the aqueous cleavage of the Ge-Ge bond of GeH2(GeH3)-GeH3 (a cluster model of germanium) by F⁻, 2 further explicit waters, etchant at 1 mol/L, direct path with no adduct / r2SCAN-D4/SMD//B3LYP-D4 (remark: this method missed its lab check; no saddle was found, so a constrained structure stands in for it) / ΔG‡(TS2) with respect to the separated reactants for Ge–O bond formation at 25 °C 130.5 kJ/mol
monoclinic hafnia, (S_O + C_O) complex, charge -1, spin 1/2, on the O site with 4 Hf at a mean 2.20 Å and the O site with 3 Hf at a mean 2.08 Å, about C1 symmetry, nucleus: O with 3 Hf at 2.02 to 2.18 Å, 4.25 Å from the atom with the most spin / PBEsol on HSE06 geometries (remark: this charge is never the stable one) / isotropic ¹⁷O hyperfine constant A_iso -4.84 MHz / ¹⁷O dipolar hyperfine coupling T (A∥ = a_iso + 2T) -2.13 MHz / quadrupolar coupling constant χ of oxygen-17 0.45 MHz / Voronoi spin population of the atom 0.013 electrons
bilayer of boron phosphide on WSSe (S-W-Se from the bottom) sliding from AbA Bc to AbA Ca stacking, stacking sequence read from the bottom up, capital letters denote anions, lattice-matched by strain / r2SCAN+rVV10 (remark: not checked against measurements; only one of the two stackings is stable, so it can't switch) / change in the electrostatic potential jump, upper minus lower vacuum 15.3 mV / switchable 2D polarization (half the absolute change in out-of-plane dipole moment per unit area) 0.068 pC/m
clean (110) surface of molybdenum, band of the rock of CH3 bonded to three Mo (the higher in wavenumber of 2 such; one mode per cell) at the reacting site before the step Me* + H* → CH4 (earlier: CH4 dissociates at a bond to H), 1.1 nm² per periodic cell / r2SCAN+rVV10 (remark: such values missed their lab check in r2SCAN+rVV10) / harmonic wavenumber 588 cm-1 / harmonic frequency of the deuterated isotopologue (D replacing H) 437 cm-1
alpha-quartz silicon dioxide [P3221], (Sn_Si + S_O) complex, charge +1, spin 1/2, about C1 symmetry, nucleus: Sn with 3 O at 1.88 to 1.91 Å and 1 S at 2.45 Å, part of the defect, 2.45 Å from the atom with the most spin / HSE06 (remark: the isotropic part lacks core polarization) / A(¹¹⁹Sn) principal value (smallest in magnitude) 159 MHz / intermediate-magnitude principal component of the tin-119 hyperfine interaction 162 MHz / tin-119 hyperfine tensor eigenvalue with the largest absolute value 191 MHz
(110) face of bare tantalum, ordered monolayer of the thiol C11H22S (R-SH → RS* + ½ H2, R = undec-10-enyl), 2-molecule cell, 3.72 molecules/nm² / rev-vdW-DF2 (remark: this kind of calculation missed its lab check; such tilts were far too large) / mean θ_tilt (tail axis to surface normal) 48 °
Bi monomer on bare InAs(110) / rev-vdW-DF2 (remark: the same calculation in r2SCAN+rVV10 missed its lab check on metal adatoms) / adatom adsorption energy, E_ads = E(slab+atom) − E(slab) − E(atom) -2.000 eV
ruthenium metal (Ru) [P63/mmc], randomly distributed substitutional Zn on Ru sites, concentration of 3.1 per 100 host sites / PBEsol / root mean square deviation (RMSD) of atomic positions from the lattice sites 0.02 Å / largest principal strain against the perfect crystal at equal volume, in any cell, uncertain by up to 2 points 0.2 %
4H-SiC [P63mc], C on Si's site next to a vacancy of Si, on the hexagonal site of Si and the quasi-cubic site of Si, net spin 2 μB at charge 0 and 3 μB at charge -1, in a metastable form at charge 0 / HSE06 (remark: may be a broken-symmetry spin state; the spin is unsure; such values missed their lab check) / luminescence band width at 0 K for capture of an electron by the defect with charge 0 0.32 eV / emission FWHM at 0 K for hole capture in charge state -1 0.32 eV
wet-etch reaction in which liquid water breaks the Ge-Ge bond of germanium modeled as a Ge(OH)F2-GeH3 cluster, 3 additional explicit water molecules, pure water, associative mechanism / ωB97M-V/SMD//B3LYP-D4 (remark: this method missed its lab check; ωB97M-V's barriers for Ge and SiGe are far above those from measured etch rates) / Δ‡G at 25 °C (greatest increase from the reactants or any preceding local minimum) 179.9 kJ/mol / per-bond log10 TST rate (rate in s⁻¹) in water alone at T = 25 °C -18.7
(111) face of bare gold, ordered monolayer of the thiol C6H5F9S (R-SH → RS* + ½ H2, R = 1H,1H,2H,2H-perfluorohexyl), 1-molecule cell, 3.43 molecules/nm² / rev-vdW-DF2 (remark: without the metal adatoms that real thiolates bind; without the herringbone reconstruction) / no. of gauche bonds in tails 0 per cell / average number of bonds anchoring the adsorbate to the surface 2 per molecule / average S(molecule)–Au(surface) bond distance 2.46 Å
interstitial Ni in amorphous TiSi2O6, charge state q = +2, arithmetic mean over cells / r2SCAN+rVV10 on r2SCAN geometries (remark: not checked against measurements; a learned potential made the glass) / migration barrier over 10 Å from the lowest-energy site 1.58 eV
initially bare NbN(100) after substitution of 7.7 N/nm² by O, removal of one surface atom as Nb(g), 0.78 nm² slab cell / RPBE//r2SCAN+rVV10 (remark: not checked against measurements; a rebuilt layer, which a real surface needn't reach; an upper bound) / ΔE_removal at the most favorable site found, with any ligands drawn from the surface 7.28 eV
wurtzite ZnO [P63mc], Si on Zn's site next to Sn on Zn's site, charge +2, Cs symmetry, local vibrational mode: the 2nd highest of 6 / r2SCAN / proportion of the vibrational mode's kinetic energy localised on the silicon of the defect 0.44 / fractional contribution to the mode's kinetic energy from the larger contributor of 2 oxygen atoms 1.66 Å from the defect's silicon 0.30 / fraction of the mode's kinetic energy on an O atom 1.66 Å from the defect's Si (smaller fraction of 2 such atoms) 0.23 / angle of the mode eigenvector to the crystallographic c axis at the defect's silicon atom 88 °
elementary step Si2H6(ads) → SiH3SiH2(ads) + H(ads) on PF3-precovered (2.9 nm⁻²) δ-Ni2Si(100) with Ni termination, indexed in the b < a < c setting, slab cell with a surface area of 1.05 nm² / harmonic transition-state theory on optB88-vdW//rev-vdW-DF2 (remark: the same calculation in rev-vdW-DF2 missed its lab check on clean surfaces' barriers; the layer rearranges into a higher form than its reference, and a lower one may exist) / log10(k_rev/s⁻¹) at 300 °C, per site at unit coverages 11.5 / base-10 logarithm of the reaction probability per incident gas molecule at 300 °C, if not blocked by the layer 0.0
formation of Pt(CH2CHCH2)2(C2H5)I from Pt(CH2CHCH2)2 and CH3CH2I by gas-phase oxidative addition / transition-state theory with Eckart tunneling on r2SCAN-D4//ωB97X-D3(BJ) (remark: the same calculation in ωB97M-V missed its lab check on rates; may be far slower at low pressure; backside and radical paths weren't searched) / log10 rate constant (cm3 molecule-1 s-1, 100 °C, high-P limit) -30.7 / log10 rate constant (cm3 molecule-1 s-1, 200 °C, high-P limit) -27.3 / log10 rate constant (cm3 molecule-1 s-1, 300 °C, high-P limit) -25.0 / log10 rate constant (cm3 molecule-1 s-1, 400 °C, high-P limit) -23.4
hydroxylated monoclinic ZrO2(-111) surface (4.5 bridging OH/nm²), N atom (in C12H29N3Ta; bonded to 2 C and Ta; N-C 1.46 to 1.47 Å, N-Ta 2.02 Å) of the adsorbed product of the step O-H* + Ta(NtBu)(NEt2)3 → O-Ta(NtBu)(NEt2)2* + HNEt2, surface concentration Γ = 0.75 nm⁻² / r2SCAN+rVV10 (remark: the product may have lower forms) / height z (z = 0 at the top heavy atom of the adsorbate-free surface) 2.9 Å
hydroxylated α-Al2O3(0001), with 15.3 bridging OH per nm², band of the bend of OH bonded to two Al (the highest in wavenumber of 3 such; one mode per cell) at the reacting site before the step O-SiMe3* + Al2Me6 → O-Al2Me5* + SiMe4 (earlier: SiMe3(NMe2) binds at O-H and loses NMe2 as HNMe2), 1.4 nm² cell / r2SCAN+rVV10 (remark: not checked against measurements) / IIR per cell (E ⊥ surface) 66 km/mol
bare TaN(100) in the cubic structure following oxygen adsorption, 5.2 × 10¹⁴ cm⁻² O added, removal of one surface atom as TaO2(g), 0.77 nm² slab cell / r2SCAN+rVV10 (remark: not checked against measurements; a rebuilt layer, which a real surface needn't reach; an upper bound; r2SCAN+rVV10's magnetism here may be an artefact; the starting surface has a lower form) / ΔE_removal at the most favorable site found, with any ligands drawn from the surface 9.54 eV
Pt(111), with a quarter layer of O in fcc hollows (2×2), Ru atom (in C8H10O2Ru; bonded to 6 C, and to O of the surface) of the adsorbed product of the step Ru(dmbd)(CO)3 → Ru(dmbd)(CO)2* + CO* (dmbd = 2,3-dimethylbutadiene), coverage 0.94 per nm² / RPBE ΔSCF on r2SCAN+rVV10 geometries (remark: its lab check passed, but had no case like this; the program warned about the relaxation's electronic state; its calibration, in a metal, may not carry over; the product may have lower forms; less sure for a transition metal in a compound) / Ru 3d5/2 core-level binding energy (CLBE, Fermi-level reference, aligned to one measured peak) 280.51 eV
crystalline InAs (F-43m) containing 6.25 Sn_As impurities per hundred As sites (1.1×10²¹ cm⁻³), non-SOC calculation, ordered array of charge-neutral dopants, undoped r2SCAN+rVV10 cell parameters / TASK on r2SCAN geometries (remark: the same calculation in HSE06 missed its lab check) / absorption-edge blueshift 0.367 eV
wurtzite GaN [P63mc], interstitial Rh, charge 0, spin 1/2, about C1 symmetry, nucleus: Ga with 4 N at 1.91 to 2.04 Å and 1 Rh at 2.50 Å, 2.5 Å from the atom with the most spin / PBEsol on HSE06 geometries (remark: the isotropic part lacks core polarization) / isotropic hf interaction constant a of ⁶⁹Ga -26.7 MHz / ⁶⁹Ga anisotropic hyperfine parameter b (A∥ = a + 2b) 3.68 MHz
reaction W(CH3)6* + H* → W(CH3)5* + CH4* on the W(110) surface / rev-vdW-DF2 (remark: this method missed its lab check; the path may rise further; a lower path, on which other bonds change too, may exist; only an estimate, as no saddle converged; further bonds break past the saddle) / E_act vs. separately adsorbed reactants 0.30 eV
aqueous oxidation of the Si-Sb bond of SiH2(OH)-SbH2 (a cluster model of antimony-doped silicon) by HO2⁻, stepwise oxidation mechanism, 3 additional explicit waters, etchant concentration 1 mol/L / ωB97M-V/C-PCM//B3LYP-D4 (remark: this method missed its lab check) / Δ‡G at 25 °C (greatest increase from the reactants or any preceding local minimum, counting those off the path) 55.8 kJ/mol / log10 k (Eyring, per bond, k in s⁻¹, 25 °C, 1 M etchant) 3.0